Computed values

adsorbate-free β-Ga₂O₃(010), surface Ga atom (bonded to H and 3 O; level with the adsorbate-free surface's top heavy atom) beside reacted SiH(NMe2)3 (split into C4H12N2Si (on Ga and O), H (on Ga) and C2H6N (on Ga)), surface coverage 0.73 nm⁻² by r²SCAN ΔSCF on r²SCAN+rVV10 geometries (remark: its lab check passed, but had no case like this; the surface is metastable, as it has a lower form; its calibration, in a metal, may not carry over; other products may be lower) → BE(Ga 2p3/2) relative to E_vac of the surface prior to adsorption (single-line experimental calibration) 1122.16 eV
Q³ α-cristobalite SiO₂(101) surface (4.9 SiOH nm⁻²), gain peak (mostly the rock of CH3 bonded to N; the higher in wavenumber of 2 such) in the infrared difference spectrum (after less before, reacting groups only, field normal to the surface, 20 cm-1 line width) of the step O-SiMe3* + Sn(NMe2)4 → O-Sn(NMe2)3* + SiMe3(NMe2) (earlier: SiMe3(NMe2) binds at O-H and loses NMe2 as HNMe2), 1.6 nm² surface cell by r²SCAN+rVV10 (remark: not checked against measurements; the product may have lower forms) → IR intensity gain per cell, expressed as a single line of equal peak height 24 km/mol
HfSiO₄ (#141), Ti_{Hf}, charge -2, spin 1, about Cs symmetry, nucleus: Ti with 8 O at 2.12 to 2.71 Å, part of the defect and with the most spin by DD-PBE0 on HSE06 geometries → integrated spin magnetization in the atom's Voronoi volume 1.747 electrons
tetragonal BaTiO₃ with Sc replacing Ti at the 180° domain wall on (100), SrTiO₃-clamped a and b axes, net charge -1 on the defect, crystal coordinates (0.5, 0.5, 0.5) in the non-polar parent cell, defect density on the wall 1 per 65 Å² by HSE06 on r²SCAN+rVV10 geometries (remark: not checked against measurements; uncorrected for its images' field, which can attract the wall) → energy of attraction between the defect and the domain wall (negative if they repel) 0.032 eV, absolute energy difference between the two domains 0.001 eV
Ta2N (P-31m), dissolved Bi, rich limits set by the pure elements or spontaneous vacancies, ignoring other compounds by optB86b-vdW on r²SCAN geometries (remark: the same calculation in r2SCAN missed its lab check; this route is in doubt) → Ta-rich equilibrium activation enthalpy of diffusion via V_Ta, with its most stable site as the zero of energy 5.39 eV, N-rich equilibrium activation enthalpy of diffusion via V_Ta, with its most stable site as the zero of energy 3.84 eV
glassy Hf₂Si₂O₅N₂, reaction Hf-O + NH3 → Hf-NH2 + H-O of one molecule with one Hf-O bond, at one 1.89 Å bond picked as typical, with the attacked Hf bonded to 3 O and 2 N, and the leaving O to 1 Si and 1 Hf at an angle of 157° to the bond by r²SCAN+rVV10 (remark: barely checked against measurements; a learned potential made the glass; probably about 0.2 eV too low, to judge by coupled cluster on molecules; the search is unsure in glasses with a metal; the attacked bond doesn't fully break) → saddle-point energy (isolated molecule + pristine glass taken as zero) 1.81 eV, reaction barrier measured from the molecule's most stable state beside the bond 2.47 eV
bare W(110) surface, S atom (bonded to 4 W of the surface) of reacted SOCl2 (split into S (on W), O (on W) and 2 × Cl (on W)), surface coverage 0.88 nm⁻² by r²SCAN on r²SCAN+rVV10 geometries (remark: other products may be lower) → ground-state partial charge on S from Bader analysis -0.88 e, Bader charge on core-ionised S, counting the hole's positive charge -0.67 e, adsorbate Bader electron gain in the core-hole state (overstates charge transfer) 0.80
formation of the [Hf(C₂H₃O₂)₂(OH)₃(H₂O)]⁻ anion by H⁺ release from aqueous [Hf(C₂H₃O₂)₂(OH)₂(H₂O)₂], ligand, in any protonation state: acetate by PBE0-D3(BJ)/SMD//B3LYP-D4 with 12 explicit outer waters (remark: the same calculation in ωB97M-V/SMD missed its lab check; the method's mean absolute error on like measurements is 2.2 log units) → −log K_a at 25 °C 4.5
amorphous In-Ga-Zn oxide (In:Ga:Zn = 2:1:2), O atom (bonded to 3 In and 1 Ga at 1.89 to 2.35 Å), defect-free, quenched sample 5 by LAK on r²SCAN geometries (remark: such values missed their lab check; a learned potential made the glass) → ¹⁷O QCC (C_Q) 2.87 MHz
Ga-Zn-O in the amorphous phase (Ga:Zn at. ratio 1:5), Zn atom (bonded to 3 O and 1 H; to 4 O without the defect; 1.64 Å from the defect) at an O vacancy holding two H (charge 0; as two H on metals; the missing O was bonded to 4 Zn; nearest metals Zn at 1.6 Å, Zn at 2.1 Å, Zn at 2.1 Å, Zn at 2.7 Å and Zn at 3.5 Å) by HSE06 on r²SCAN geometries (remark: such values missed their lab check; a learned potential made the glass; includes a lasting rearrangement of the glass) → ⁶⁷Zn NQCC (C_Q) 15.9 MHz
GaN, Al_{Ga}-Be_{Ga} associate, charge 0, Cs symmetry, local vibrational mode: the 7th highest of 8, shared by the defect's Be and Al, in a phonon gap by r²SCAN → KE(defect Al)/KE(mode) 0.33, KE(defect Be)/KE(mode) 0.26, squared amplitude of the normalised mass-weighted eigenvector on one N atom at a distance of 1.88 Å from the defect Al 0.08, angle between the c axis and the displacement of the defect Al atom 87 °
InAlP2 (P-4m2) with Cd on 6.25% of the In sites (6.8×10²⁰ cm⁻³), ordered alloy, periodic array of neutral dopants, at the undoped r2SCAN lattice, no spin-orbit coupling by HSE06 on r²SCAN geometries (remark: not checked against measurements) → Fermi level depth below the valence band maximum (undoped host, rigid-band approximation, same hole concentration) 0.219 eV, electronic density of states at E_F from the undoped band structure, held rigid with the same number of valence band holes 6.5e+21 per eV per cm³
alpha-Al₂O₃, C_{O}-C_{O} associate, charge +1, spin 1/2, about C1 symmetry, nucleus: O with 4 Al at 1.84 to 1.98 Å, 3.74 Å from the atom with the most spin by HSE → smallest-magnitude principal value of the ¹⁷O hyperfine tensor -13.6 MHz, principal component of A(¹⁷O) with the second-largest magnitude -13.6 MHz, largest-magnitude principal value of the ¹⁷O hyperfine tensor -23.2 MHz, core-polarization contribution to the ¹⁷O isotropic hyperfine coupling constant 2.25 MHz
Nb₂N (#162), Clᵢ migration, stable site: Cl in place of N, N pushed out, fastest path inside the (001) plane, 1 bar partial pressure of Cl₂, dilute, no compound forming by RPBE + harmonic transition-state theory on rescaled r²SCAN geometries and vibrations (remark: not checked against measurements; the lowest interstitial has a host atom off its site, which may take a high barrier to reach; in the undisturbed crystal it would dissolve less, bind to vacancies more strongly and perhaps move faster; the small cell strains the saddle, raising its energy; reaching this path from the most stable site may cost more) → log10 permeability in atoms/(m·s) at 100 °C -53.5, log10 permeability in atoms/(m·s) at 400 °C -22.2, log10 permeability in atoms/(m·s) at 800 °C -7.7
amorphous indium gallium zinc oxide with an atomic ratio of In:Ga:Zn = 5:1:6, O atom (bonded to 2 In and 2 Zn at 1.97 to 2.22 Å), melt-quench model no. 5, without defects by r²SCAN with semicore states (remark: such values missed their lab check; a learned potential made the glass) → ¹⁷O QCC (C_Q) 2.98 MHz
CoSi2 (Fm-3m), interstitial Ar, most stable site, Ar takes a site of Co and pushes that atom out, Ar next to 8 Si and 1 Co, host Co displaced off the lattice sites by r²SCAN → minimum Ar-Si distance 2.63 angstrom, minimum Ar-Co distance 2.95 angstrom, Ar offset from the closest perfect-lattice Co position (a vacancy) 0.34 angstrom
Mg_Ga + H near the interface of amorphous HfO₂ on amorphous InGaZnO₄, 3.1 Å into the a-InGaZnO₄ from interface 1 by TASK (remark: one site in one model; the glass itself may hold the carrier; involves a charge at which the stack's own anions bond to each other; its depth differs with its charge; the same calculation in HSE06 missed its lab check) → trap energy E_T − E_V for the +2/0 transition, with respect to the a-InGaZnO₄ valence band 0.35 eV
reaction PtCl2(CO)2* → PtCl2(CO)* + CO* on Si-terminated PtSi(011) (axes b < a < c) precovered with 17.7 Pt per nm², supercell area of 1.58 nm² by optB88-vdW//rev-vdW-DF2 (remark: the same calculation in rev-vdW-DF2 missed its lab check on clean surfaces' barriers; the surface itself rearranges; the clean surface's value is doubtful) → transition-state energy relative to that on the clean surface, both referenced to the gas phase -1.05 eV
TiSi₂ (#70), randomly distributed Sn_Si substitutional defects, 4% of Si sites, equivalent to 2.9 per 100 total lattice sites by r²SCAN on PBEsol geometries → N(E_F) 0.35 states/(eV atom)
HfO₂ on (001)-oriented Si, Hf atom (bonded to 6 O at 2.00 to 2.31 Å and 1 F at 2.66 Å; bonded to the added F; 3.1 Å into the amorphous HfO2 from the interface) at an O vacancy with added F (charge +1; 0.5 Å into the amorphous HfO2 from the interface) in a stack by PBEsol ΔSCF on HSE06 geometries (remark: atoms' shifts narrowly missed their lab check; one small model of the interface; a final state kept from drawing electrons into an empty level; the frozen core made Hf's shifts 21% too large in test molecules) → core-level shift (CLS) of Hf 4f from its mean binding energy inside the pristine (defect-free) amorphous HfO₂ 0.08 eV, initial-state contribution to the Hf 4f core-level shift relative to the mean line position inside defect-free amorphous HfO₂ 0.10 eV, final-state shift ΔE_FS(Hf 4f) vs. the mean line inside a-HfO₂ without the defect -0.02 eV
Si₀.₅Ge₀.₅(100)-2×1 passivated with one chlorine atom per dimer atom, one impact of a neutral 35 eV Ar atom, θ_in = 0°, aimed 0.1 Å from the midpoint of the largest gap between the top atoms, along a line 1.85 Å from Ge 1.2 Å deeper than the top and 0.23 Å from Ge 2.5 Å deeper than the top, surface at 0 K by r²SCAN molecular dynamics (remark: not checked against measurements; the slab is thin for this impact; one trajectory, not a mean) → final translational energy E_f of scattered Ar 2.86 eV, retained energy fraction of reflected Ar 8.2 %, θ_f (scattered Ar, from normal) 8 °, angle through which the reflected Ar projectile is deflected from its original direction 172 °
atomic H adsorbed on Mo(110) precovered with 1.7 PhMe per nm², 1.75 nm² cell by r²SCAN+rVV10//rev-vdW-DF2 (remark: the same calculation in rev-vdW-DF2 missed its lab check on clean surfaces; the search may have missed a lower arrangement of the layer) → E_f [reference species: H₂(g)] -0.82 eV
Al(N(CH3)3) adsorbed on Al/Cu-terminated θ-CuAl2(101) by RPBE//rev-vdW-DF2 (remark: the same calculation in rev-vdW-DF2 missed its lab check) → formation energy (reference phases: Al(s), CH₄(g), NH₃(g), H₂(g)) 2.68 eV
the gas-phase ligand exchange CuI + SiCl4 → CuCl + SiCl3I by transition-state theory with Eckart tunneling on r²SCAN-D4//ωB97X-D3(BJ) (remark: not checked against measurements) → common logarithm of the high-pressure limiting rate coefficient in cm³ molecule⁻¹ s⁻¹ at 100 °C -17.7, common logarithm of the high-pressure limiting rate coefficient in cm³ molecule⁻¹ s⁻¹ at 200 °C -15.8, common logarithm of the high-pressure limiting rate coefficient in cm³ molecule⁻¹ s⁻¹ at 300 °C -14.6, common logarithm of the high-pressure limiting rate coefficient in cm³ molecule⁻¹ s⁻¹ at 400 °C -13.8
HfZrO₄ (#7), F_{O}-Ga_{Hf} associate, polar orthorhombic phase, Hf and Zr in alternate (001) planes, charge -1, spin 1/2, on the O site with 2 Hf and 1 Zr at a mean 2.11 Å, about C1 symmetry, nucleus: Hf with 7 O at 2.04 to 2.26 Å, 3.5 Å from the atom with the most spin by DD-PBE0 on HSE06 geometries (remark: this charge is never the stable one) → integrated spin magnetization in the atom's Voronoi volume 0.006 electrons
sinoite (Si₂ON₂), Mo_{Si} by DD-RSH-CAM (remark: less sure for a partly filled d or f shell; the host's gap may be too wide) → transition level (−/4−) above E_v 6.82 eV, transition level (−/4−) below E_c 1.31 eV
reaction Al(CH3CH(CH2)CH3)3(g) + Ru(EtCp)2(g) → RuAl(s) + 3 CH3C(CH2)CH3(g) + 14/3 CH3CCH(g) + 7/6 H2(g) by RPBE//rev-vdW-DF2 (remark: this method missed its lab check, putting depositions too far uphill) → reaction energy (electronic) 7.30 eV, free energy of reaction, ΔG_r, at 200 °C and a partial pressure of 1 bar for each gas 0.87 eV, free energy of reaction, ΔG_r, at 300 °C and a partial pressure of 1 bar for each gas -0.31 eV, free energy of reaction, ΔG_r, at 400 °C and a partial pressure of 1 bar for each gas -1.48 eV
InP, N_{P}-O_{P} associate, charge 0, spin 1/2, about Cs symmetry, nucleus: In with 1 N at 2.25 Å and 2 P at 2.63 Å, with the most spin by DD-PBE0 on HSE06 geometries (remark: the isotropic part lacks core polarization) → ¹¹⁵In isotropic hyperfine constant 3021 MHz, axial hyperfine parameter b for indium-115 (with A∥ = a + 2b) 73.2 MHz
AlN, Li_{Al}-Ti_{Al} associate, charge 0, spin 1/2, about Cs symmetry, nucleus: Al with 4 N at 1.87 to 1.90 Å, 1.89 Å from the atom with the most spin by PBEsol on HSE06 geometries → ²⁷Al quadrupolar coupling constant 4.12 MHz, integrated spin magnetization in the atom's Voronoi volume 0.002 electrons
monoclinic HfO2 (P21/c), C on O's site next to W on Hf's site, in its lowest form at each charge by HSE (remark: the supercell may bias an open shell's anisotropy; its two charges lie on unlike sites or axes; not checked against measurements) → (-1/-2) charge transition level above the VBM at -1.5% hydrostatic volume change 5.049 eV, (-1/-2) charge transition level above the VBM at +1.5% hydrostatic volume change 4.971 eV, thermodynamic transition level ε(-1/-2) relative to the valence band maximum under -2% biaxial strain in the (001) plane 5.271 eV, thermodynamic transition level ε(-1/-2) relative to the valence band maximum under +2% biaxial strain in the (001) plane 4.782 eV, thermodynamic transition level ε(-1/-2) relative to the valence band maximum, uniaxial stress along [100] giving -1% strain 5.070 eV, thermodynamic transition level ε(-1/-2) relative to the valence band maximum, uniaxial stress along [100] giving +1% strain 4.932 eV
bare Ge(001)-2×1 surface, reaction In (second layer) + Ge (top layer) → In (top layer) + Ge (second layer) (direct exchange between the top two layers; the two bonded atoms swap places directly, with no adatom or vacancy to help), 2.56 nm² supercell by r²SCAN+rVV10 (remark: not checked against measurements; the reference surface relaxed to a lower form) → reaction energy -0.48 eV, reaction energy to the product at the most stable site found -0.58 eV
amorphous In-Ga-Zn oxide (In:Ga:Zn = 2:3:1), O atom (bonded to 1 In and 2 Ga; 2.10 Å from the defect) at interstitial H (charge +1; as a hydroxyl; nearest metals Zn at 2.3 Å, Ga at 2.6 Å, In at 2.6 Å, In at 2.7 Å and Ga at 2.9 Å) by r²SCAN (remark: such values missed their lab check; a learned potential made the glass) → ¹⁷O QCC (C_Q) 5.59 MHz, quadrupole asymmetry parameter η 0.40